| crystal | case | method | remark | result |
|---|---|---|---|---|
| aqueous conversion of [AlF3(H2O)3] (octahedral, singlet) to [AlF3(H2O)] (tetrahedral, singlet) | balanced by liquid water | LC-ωPBE-D3(BJ)/SMD//B3LYP-D4 with no outer waters | not checked against measurements | standard-state Gibbs free energy change (25 °C) 8.1 kJ/mol |
| β-trisilicon tetranitride | (C_N–P_Si) defect complex, charge +1, spin 1/2, on the N site with 3 Si at a mean 1.73 Å, about Cs symmetry, nucleus: C with 1 P at 1.74 Å and 2 Si at 1.84 to 1.85 Å, part of the defect and with the most spin | r²SCAN on HSE06 geometries | - | ∫(ρ↑ − ρ↓) dV over the atom's Voronoi cell 0.693 electrons |
| Si–O bond cleavage in Si(OH)₃-OSiH₃ (a cluster model of SiO₂) by HF₂⁻ in aqueous solution | 2 further explicit waters, etchant at 1 mol/L, associative path | ωB97M-V/SMD//B3LYP-D4 | this method missed its lab check | Gibbs free energy of activation ΔG‡ at 25 °C for the greatest climb from the reactants or any previously reached minimum 40.6 kJ/mol; log10 of the reaction rate per bond in 1/s from the Eyring equation at 25 °C with 1 M etchant 5.7; decimal logarithm of the second-order Eyring rate coefficient per bond in dm³ mol⁻¹ s⁻¹ at 25 °C and infinite dilution 5.7 |
| dissociation of adsorbed CH₃CHCH₂ into adsorbed CH₂CHCH₂ and H on Co/Si-terminated CoSi(100) at a preadsorbed Si coverage of 15.4 nm⁻² | 1.17 nm² cell | harmonic transition-state theory on r²SCAN+rVV10//rev-vdW-DF2 | the same calculation in rev-vdW-DF2 missed its lab check on clean surfaces' barriers; the surface itself rearranges; the barrier may be too high, as the path starts above the reactants' lowest state; the layer rearranges into a higher form than its reference, and a lower one may exist; the slab's lower magnetic state isn't used | log10 of the rate constant of the forward reaction in s⁻¹ at 200 °C -4.3; log10 of the rate constant of the forward reaction in s⁻¹ at 300 °C -1.1; log10 of the rate constant of the forward reaction in s⁻¹ at 400 °C 1.1 |
| H₃O⁺-assisted cleavage of the Sc–O bond by HF in water for the ScF₂(H₂O)-OSc(OH)₂(H₂O) cluster model of Sc₂O₃ | 3 further explicit waters, etchant at 1 mol/L, its parts already together, a path on which the metal first binds the new group | B3LYP-D4/C-PCM | this method missed its lab check; the metal has fewer neighbors than in many solids, so may react far more easily than its film; the metal may hold too few waters; ωB97M-V's barriers on metals are below measured ones; forms with a further bridge, which can be much lower, were left out | ΔG at 25 °C from the lower to the upper of the two points defining the ωB97M-V barrier 41.2 kJ/mol |
| anatase-type TiO₂ with Sn occupying 4 of the Ti sites in 8 formula units | one quasi-random cell, stress-free, space group P2221, the ideal anatase cell's axes a ≤ b | DFT (PBEsol) | not checked against measurements | lattice parameter a 3.868 Å; lattice constant b 3.868 Å; unit cell parameter c 10.094 Å; V_cell/Z 37.76 Å3 |
| T-phase (P4mm) PbTiO₃ (001) layer between two grounded Pd (001) contacts | 16 cation planes thick, ending in TiO2 below and PbO above, fcc Pd strained to fit the film, abrupt single-domain model, polarized away from the top interface, planes counted from the interface that the polarization points away from | r²SCAN+rVV10 | not checked against measurements | polar cation–anion offset (out of plane, cation plane no. 13) 0.21 Å; polar cation–anion offset (out of plane, cation plane no. 14) 0.18 Å; polar cation–anion offset (out of plane, cation plane no. 15) 0.22 Å; polar cation–anion offset (out of plane, cation plane no. 16) 0.19 Å |
| InGaZnO₄ in a low-density amorphous state at 5.53 g/cm³ | O atom (bonded to 2 In, 1 Ga and 1 Zn; 3.64 Å from the defect) at interstitial H (charge -1; as a hydroxyl; nearest metals Zn at 2.4 Å, Ga at 2.4 Å, Ga at 2.5 Å, Ga at 2.6 Å and In at 2.7 Å) | LAK on r²SCAN geometries | such values missed their lab check; a learned potential made the glass; metals trap two of the electrons, and in HSE06 such forms are almost never as stable as charge +1; includes a lasting rearrangement of the glass | ¹⁷O C_Q 2.56 MHz |
| gaseous VCl3(OEt) | name: trichloro(ethoxo)vanadium | binary-encounter-Bethe (BEB) theory on Hartree-Fock orbitals with an ωB97M-V threshold | not checked against measurements; Hartree-Fock's electronic state may differ from DFT's | peak electron-impact total ionization cross section (TICS) 18.0 Å²; electron ionization (EI) cross-section peak energy 78 eV |
| short-circuited SrRuO₃/BaTiO₃/SrRuO₃ (001) capacitor with a tetragonal P4mm film and SrO-terminated electrodes | 17 cation planes thick, ending in TiO2, cubic perovskite SrRuO3 strained to fit the film, abrupt single-domain model, with Al in place of all the outermost cations at its top interface, polarized toward the top interface, reached by spontaneous reversal from the opposite polarity, at the interface that the polarization points toward | r²SCAN+rVV10 | not checked against measurements | areal density of Al(film)–Sr(electrode) contacts 25.4 per nm²; length of the shortest contact between aluminum in the film and strontium in the electrode 3.29 Å; mean contact distance between the film's aluminum and the electrode's strontium atoms 3.29 Å; areal density of Ba(film)–Sr(electrode) contacts 6.4 per nm²; length of the shortest contact between barium in the film and strontium in the electrode 3.57 Å; mean contact distance between the film's barium and the electrode's strontium atoms 3.57 Å |
| a Si dangling bond (backed by three C) near the interface of SiO2 on 4H-SiC(11-20) | 0.8 Å into the 4H-SiC from interface 1, total charge 0, reaction: Si• + H2 → Si-H + H | LC-ωPBE | one path at one site in one model; the same calculation in HSE06 missed its lab check | activation energy of the forward reaction 0.67 eV; reverse barrier 0.17 eV; ΔE_rxn 0.50 eV |
| solution-phase oxidation by HO₂⁻ of the Ge–Si linkage in Ge(SiH₃)₂(OH)–SiH₃ (a cluster mimicking SiGe, with water as solvent) | 3 further explicit waters, etchant at 1 mol/L, multistep oxidation | ωB97M-V/C-PCM//B3LYP-D4 | this method missed its lab check; ωB97M-V's barriers for Ge and SiGe are far above those from measured etch rates | Gibbs free energy of activation ΔG‡ at 25 °C for the greatest climb from the reactants or any previously reached minimum 40.7 kJ/mol; log10 of the reaction rate per bond in 1/s from the Eyring equation at 25 °C with 1 M etchant 5.7 |
| hydroxylated monoclinic HfO2(001), with 7.6 bridging OH per nm² | band of the symmetric C-H stretch of CH3 bonded to Si (3 modes per cell) at the reacting site after the step O-H* + SiMe3(NMe2) → O-SiMe3* + HNMe2, 1.1 nm² cell | r²SCAN+rVV10 | such values missed their lab check in r2SCAN+rVV10; the product may have lower forms | intensity-weighted band centre (harmonic) 3006 1/cm; anharmonic wavenumber ν̃_anh (Morse approximation) 2879 1/cm; ω_harm (D in place of H) 2160 1/cm |
| wurtzite AlN with Zn on 18.8% of the cation sites and compensating vacancies on 6.25% of the N sites | stress-free, one quasi-random Al39Zn9N45 cell, single domain | r²SCAN+rVV10 | this method missed its lab check | piezoelectric coefficient d33 6.3 pm/V; piezoelectric coefficient d31 -2.5 pm/V; piezoelectric coefficient d15 -3.2 pm/V; d33,f piezo coefficient of a clamped thin film (c-axis direction) 4.61 pm/V |
| a-SiO₂ (4.1 Si-CH₃/nm²) | surface Si atom (bonded to 3 O, and to O of the adsorbate; 1.2 Å below the adsorbate-free surface's top heavy atom) beside reacted RuO4 (turned into CH3O4Ru (with CH3 from the slab, on Si)), coverage 0.69 per nm² | r²SCAN+rVV10 | one small patch, and a learned potential made the glass; other products may be lower | length of the shortest silicon–oxygen bond 1.63 Å; maximum bond distance r_max(Si–O) 1.64 Å; Si–O(ads) bond length 1.62 Å |
| gas-phase dissociative electron attachment e⁻ + BEtCl → BCl⁻ + C2H5 | - | ωB97M-V//ωB97X-D3(BJ) | not checked against measurements | minimum energy thermochemically required for the reaction at 0 K 2.66 eV |
| PClBr + Br⁻ channel of DEA to gaseous PClBr₂ | - | PBE0-D3(BJ)//ωB97X-D3(BJ) | not checked against measurements | minimum energy thermochemically required for the reaction at 0 K -0.67 eV |
| the gas-phase dissociative electron attachment e⁻ + FeOCl2 → FeCl2 + O⁻ | - | B2GP-PLYP-D3(BJ)//ωB97X-D3(BJ) | not checked against measurements; spin-contaminated | minimum energy thermochemically required for the reaction at 0 K -0.08 eV |
| Mo(110) with a terrace Cl coverage of 3.6 nm⁻² | etch step *MoOCl3 + *Cl → MoOCl4(g) (the Mo is an adatom, and takes Cl from the terrace), 1.12 nm² cell | rev-vdW-DF2//r²SCAN+rVV10 | not checked against measurements | desorption energy of the gas-phase product from its most stable adsorbed configuration found 6.03 eV |
| gaseous AlH(NCO) | name: hydrido(isocyanato)aluminium | ωB97M-V without VV10//ωB97X-D3(BJ) | not checked against measurements | mean static electronic polarisability 8.82 Å3 |
| bixbyite indium sesquioxide | (C_O–Hᵢ) defect complex, charge +1, C1 symmetry | HSE06 at r²SCAN's lattice | - | H–C bond length at the defect 1.107 Å |
| diamond (carbon) | Cu_C, neutral, 3 unpaired electrons, 1e20 defects/cm³ | PBEsol (partly with r²SCAN force constants) + T-matrix and Boltzmann transport | the same calculation in r2SCAN missed its lab check; leaves out scattering by the defect's spin or reorientation; from a small supercell, whose images affect the defect strongly | phonon heat conductivity at a temperature of 200 K 946 W m⁻¹ K⁻¹; phonon heat conductivity at a temperature of 400 K 518 W m⁻¹ K⁻¹; phonon heat conductivity at a temperature of 600 K 438 W m⁻¹ K⁻¹ |
| gas-phase ion-pair formation e⁻ + Li(MeCp) → Li⁺ + MeCp⁻ + e⁻ | - | B2GP-PLYP-D3(BJ)//ωB97X-D3(BJ) | not checked against measurements | minimum energy thermochemically required for the reaction at 0 K 7.30 eV |
| Ag_Co at the Σ11 (113)[11̄0] symmetric tilt grain boundary in CaF2-type CoSi₂ | most stable site, one solute atom per 0.94 nm² | r2SCAN meta-GGA | - | r_min(Ag–Si) measured from the solute 2.48 Å; r_min(Ag–Co) measured from the solute 2.70 Å; atomic volume of the Ag solute (Voronoi) 15.5 Å3 |